## gaseous SnH2Br2, name: dibromodihydridotin
r2SCAN-D4//ωB97X-D3(BJ) results
remark: not checked against measurements
adiabatic ionisation energy: 9.77 eV
vertical electron affinity (VEA): 0.20 eV
electron affinity (adiabatic): 1.70 eV
VDE (anion): 3.02 eV

## gaseous ZnEt(iPr), name: ethyl(isopropyl)zinc
PBE0-D3(BJ)//ωB97X-D3(BJ) results
remark: not checked against measurements
adiabatic ionisation energy: 7.62 eV

## gaseous AlMe(nPr), name: methyl(propyl)aluminium
r2SCAN-D4//ωB97X-D3(BJ) results
adiabatic ionisation energy: 5.95 eV

## gaseous CF3CO2
ωB97M-V//ωB97X-D3(BJ) results
remark: not checked against measurements
adiabatic IP (cation fragments into a weakly bound complex): 7.42 eV

## gaseous RuO2, name: ruthenium dioxide
r2SCAN-D4//ωB97X-D3(BJ) results
remark: not checked against measurements
adiabatic ionisation energy: 9.55 eV
vertical electron affinity (VEA): 2.23 eV
electron affinity (adiabatic): 2.37 eV
VDE (anion): 2.36 eV

## gaseous Ir(py), name: (pyridine)iridium
ωB97M-V//ωB97X-D3(BJ) results
remark: not checked against measurements
adiabatic ionisation energy: 6.37 eV

## gaseous AsI3, name: arsenic triiodide
ωB97M-V//ωB97X-D3(BJ) results
remark: not checked against measurements
adiabatic ionisation energy: 8.96 eV
electron affinity (adiabatic): 2.24 eV

## gaseous Al(NEtMe), name: (ethylmethylamido)aluminium
ωB97M-V//ωB97X-D3(BJ) results
remark: not checked against measurements
adiabatic ionisation energy: 7.62 eV

## gaseous ZrCl3Br, name: bromotrichlorozirconium
ωB97M-V//ωB97X-D3(BJ) results
remark: not checked against measurements
adiabatic ionisation energy: 10.77 eV
vertical electron affinity (VEA): 1.21 eV
electron affinity (adiabatic): 1.76 eV
VDE (anion): 2.32 eV

## gaseous ZnEtBr, name: bromo(ethyl)zinc
r2SCAN-D4//ωB97X-D3(BJ) results
remark: not checked against measurements
adiabatic ionisation energy: 9.19 eV
electron affinity (adiabatic): 0.39 eV
VDE (anion): 1.40 eV

## gaseous CS, name: carbon monosulfide
r2SCAN-D4//ωB97X-D3(BJ) results
adiabatic ionisation energy: 11.16 eV

## gaseous CoBr, name: cobalt monobromide
ωB97M-V//ωB97X-D3(BJ) results
remark: not checked against measurements
adiabatic ionisation energy: 8.64 eV
vertical electron affinity (VEA): 1.28 eV